Sc₂TeSe (P4/mmm) by RPA@r2SCAN -> energy of mixing from ScSe and ScTe in the Fm-3m structure 66.97 meV/atom